compound	symmetry	theory	remark	softest optical mode frequency at q = 0 (negative if unstable) [cm^-1]
Cr$_3$MnGaAl	P4mm	DFT (PBEsol)	-	150.6
MnHgTe$_2$	R3m	PET-OMat-S (machine-learned potential)	not the ground state	27.42
AuInSn	R-3m	DFT (PBEsol)	-	35.07
CoCuAl	F-43m	DFT (PBE)	-	204.0